1. LaIr (P63/mmc), (10-10) surface, 15.4 Å film: r²SCAN surface energy 1.0 J/m2
2. Pb2SeSn2Te3 (100) (C2/m, #12), 7.3-Å-thick slab: r2SCAN+rVV10+SOC (remark: doubtful: it includes the strain energy of another functional's geometry) surface energy 0.6 J/m2
3. SSb2W (110) (C2/m, #12), 9.4-Å-thick slab: N12 (remark: doubtful: it includes the strain energy of another functional's geometry) surface energy 0.9 J/m2
4. MnPrSi (100) (P4/nmm, #129), 3.9-Å-thick slab: GGA-PBEsol surface energy 1.7 J/m2
5. K2PbSeTe (010) (P21/m, #11), 11.3-Å-thick slab: r²SCAN surface energy 0.2 J/m2
6. LaP2Rh2 (100) (P4/nmm, #129), 8.3-Å-thick slab: vdW-DF3-opt2 (remark: doubtful: it includes the strain energy of another functional's geometry) surface energy 1.4 J/m2
7. AgTi2Zr3 (110) (P4/mmm, #123), 10.8-Å-thick slab: HSE12 (remark: doubtful: it includes the strain energy of another functional's geometry) surface energy 1.7 J/m2
8. AuCl4K5 (010) (C2/m, #12), 8.9-Å-thick slab: PET-OMat-S (machine-learned potential) surface energy 0.2 J/m2
9. InZn5Zr6 (001) (Immm, #71), 13.1-Å-thick slab: HSE (remark: doubtful: it includes the strain energy of another functional's geometry) surface energy 1.8 J/m2
10. GeLaNi (11-20) (P63/mmc, #194), 6.2-Å-thick slab: GGA-PBEsol surface energy 1.4 J/m2
11. TiMo6 (Fmmm), (100) surface, 6.3 Å film: EAM (force field) surface energy 2.3 J/m2
12. MgPt2Sc2 (100) (P4/mbm, #127), 3.7-Å-thick slab: TM surface energy 1.7 J/m2